First-principles data

| Crystal | Symmetry | Case | Theory | Remark | Result |
|---|---|---|---|---|---|
| Zr3TaS8 | R-3m | Nb substituting for Ta, 1 in 4 | optB88-vdW | - | N(E) within ~0.4 eV of EF 0.328 states/eV per atom |
| Ag1 Pd1 Pt2 Sc4 | R-3m | - | r²SCAN+SOC | - | N(E) within ~0.4 eV of EF 0.618 states/eV per atom |
| Hf3C2Sb | P63/mmc | neutral Hf interstitial, 36-atom cell | DFT-PBEsol | - | N(E) within ~0.4 eV of EF 0.354 states/eV per atom |
| Mo1 Nb3 Ru2 | P4/mmm | neutral Ru-on-Nb antisite (Ru_Nb) (14-fold site), cell size N_atoms = 24 | DFT-r2SCAN | - | N(E) within ~0.4 eV of EF 0.780 states/eV per atom |
| Fe3Co | P4/nmm | neutral Co vacancy, 32-atom cell | DFT-r2SCAN | - | N(E) within ~0.4 eV of EF 0.454 states/eV per atom; spin polarization near the Fermi level -42.74 %; net spin magnetisation per cell 78.2 μ_B; largest local spin magnetic moment μ_spin 2.991 μ_B |
| Ge1 Pd3 Pt3 Si2 | P3 | neutral vacant Pt site (Va_Pt), cell size N_atoms = 27 | DFT-HSE06 | - | N(E) within ~0.4 eV of EF 0.181 states/eV per atom |
| Al3 Co2 Ti3 | P-62m | neutral Ti-on-Al antisite (Ti_Al), cell size N_atoms = 24 | DFT (LDA) | - | N(E) within ~0.4 eV of EF 0.817 states/eV per atom |
| La2GaSb4 | P-4m2 | neutral Ga-on-La antisite, 28-atom cell | DFT-PBEsol | - | N(E) within ~0.4 eV of EF 0.308 states/eV per atom |
| Pd3Ni2 | C2/c | neutral Pd vacancy (next to 6 Ni and 6 Pd), 30-atom cell | DFT-HSE06 | doubtful: the cells may be in different spin or electronic states, so their differences needn't come from the stated change | N(E) within ~0.4 eV of EF 0.342 states/eV per atom; spin polarization near the Fermi level -39.22 %; net spin magnetisation per cell 16.48 μ_B; largest local spin magnetic moment μ_spin 1.511 μ_B |
| titanium monosulfide | P-6m2 | Ti-site Cu (Cu_Ti), sublattice concentration 1/18 | SG4 | - | N(E) within ~0.4 eV of EF 0.450 states/eV per atom |
| Ga7 Hf1 | Fm-3m | Ga-site Pb (Pb_Ga) (next to 12 Ga), sublattice concentration 1/28 | DFT (LDA) | - | N(E) within ~0.4 eV of EF 0.463 states/eV per atom |
| In5 Mg1 Ni1 | P4/mmm | neutral vacant Ni site (Va_Ni), cell size N_atoms = 28 | DFT-HSE06 | - | N(E) within ~0.4 eV of EF 0.357 states/eV per atom |
| Fe1 Mn1 Ni3 Pd3 | Pmmm | - | DFT-PBEsol | - | N(E) within ~0.4 eV of EF 0.768 states/eV per atom; spin polarization near the Fermi level -27.99 %; largest local spin magnetic moment μ_spin 3.648 μ_B |
| Co1 Ta2 | I4/mcm | - | DFT-HSE06 | - | N(E) within ~0.4 eV of EF 0.655 states/eV per atom |
| Ga1 Ni4 Sc1 | F-43m | neutral vacant Ga site (Va_Ga), cell size N_atoms = 24 | DFT (LDA) | - | N(E) within ~0.4 eV of EF 0.784 states/eV per atom |
| Al1 Au12 In1 Pd2 | Cmmm | - | DFT-r2SCAN | - | N(E) within ~0.4 eV of EF 0.309 states/eV per atom |
| CuIn | P63/mmc | Cd substituting for In, 1 in 12 | N12 | doubtful | N(E) within ~0.4 eV of EF 0.362 states/eV per atom |
| TaCo3 | P63/mmc | Rh substituting for Co, 1 in 18 | HISS | doubtful: the cells may be in different spin or electronic states, so their differences needn't come from the stated change | N(E) within ~0.4 eV of EF 0.373 states/eV per atom |
| Fe2 Ge2 Yb1 | I4/mmm | - | r²SCAN+rVV10 | - | N(E) within ~0.4 eV of EF 2.268 states/eV per atom; spin polarization near the Fermi level 16.11 %; largest local spin magnetic moment μ_spin 2.720 μ_B |
| RhPt3Zn4 | P4/mmm | Ga substituting for Zn, 1 in 16 | DFT-r2SCAN | doubtful: the cells may differ in a second way, such as a distortion that only some of them made, so their differences needn't come from the stated change | N(E) within ~0.4 eV of EF 0.255 states/eV per atom |
| SrLaAuGe | F-43m | Si substituting for Ge, 1 in 8 | DFT-PBEsol | - | N(E) within ~0.4 eV of EF 0.351 states/eV per atom |
| Sr2AgZn | Pm | - | BEEF-vdW | - | N(E) within ~0.4 eV of EF 0.746 states/eV per atom |
| Ba3 Sn2 Zn2 | C2/m | - | r²SCAN+SOC | - | N(E) within ~0.4 eV of EF 0.560 states/eV per atom |
| Ga3 Hf1 Rh4 | P4/mmm | - | HSEsol | - | N(E) within ~0.4 eV of EF 0.266 states/eV per atom |
| Sr2PtPd3Ga4 | P-4m2 | Si substituting for Ga (site 1 of 3), 1 in 16 | DFT-r2SCAN | - | N(E) within ~0.4 eV of EF 0.477 states/eV per atom |
| As4 Ca1 Rh6 | P-6m2 | neutral vacant Rh site (Va_Rh) (4-fold site), cell size N_atoms = 33 | r²SCAN+D3(BJ)-ATM | - | N(E) within ~0.4 eV of EF 0.447 states/eV per atom |
| Ni1 Pt7 Si8 | Pm | - | MS0 | - | N(E) within ~0.4 eV of EF 0.256 states/eV per atom |
| Al5 W1 | P6322 | Al-site Pb (Pb_Al) (site 1 of 3), sublattice concentration 1/40 | DFT-HSE06 | - | N(E) within ~0.4 eV of EF 0.164 states/eV per atom |
| B2 La5 N4 O2 | P-1 | neutral vacant La site (Va_La) (6-fold site), cell size N_atoms = 26 | DFT-r2SCAN | - | N(E) within ~0.4 eV of EF 0.149 states/eV per atom |
| Mo2 Se1 Te7 Ti2 | P3m1 | - | optB88-vdW | - | N(E) within ~0.4 eV of EF 0.393 states/eV per atom |
| Ca1 Co1 Ru1 Si2 | I-4m2 | neutral Co self-interstitial (Co_i), cell size N_atoms = 25 | AM05 | - | N(E) within ~0.4 eV of EF 0.536 states/eV per atom |
| In8 N5 P3 | Pm | neutral vacant In site (Va_In) (site 2 of 8), cell size N_atoms = 32 | WC | doubtful: a label or description may not fit the structure that was computed | N(E) within ~0.4 eV of EF 0.154 states/eV per atom |